Computed values

Formula & Space group & Functional & E − E(WC-type) [meV per atom] \\
\hline
molybdenum phosphide & P6$_3$/mmc & RPA@r2SCAN & 44.75 \\